{"compound": "AuAl2", "space_group": "Fm-3m", "system": "mode I cleavage on (111), fluorite-type structure, cut between atomic planes 1.73 Å apart, with Al outermost on both sides", "method": "r²SCAN", "traction (at a rigid opening of 1.05 Å) [GPa]": 13.1, "traction (at a rigid opening of 1.4 Å) [GPa]": 9.01, "traction (at a rigid opening of 1.9 Å) [GPa]": 4.64, "traction (at a rigid opening of 2.6 Å) [GPa]": 1.84, "traction (at a rigid opening of 3.6 Å) [GPa]": 0.47}
{"compound": "Ru", "space_group": "P63/mmc", "system": "cleavage through a sheet of interstitial H in the (0001) plane, 15.79 H per nm² or 1 per primitive cell of the plane, neutral cell, cut between atomic planes 2.13 Å apart", "method": "r²SCAN", "traction (at a rigid opening of 0.25 Å) [GPa]": 25.1, "traction (at a rigid opening of 0.45 Å) [GPa]": 29.7, "traction (at a rigid opening of 0.65 Å) [GPa]": 28.1, "traction (at a rigid opening of 0.9 Å) [GPa]": 22.3, "traction (at a rigid opening of 1.4 Å) [GPa]": 10.4, "traction (at a rigid opening of 2.2 Å) [GPa]": 2.91}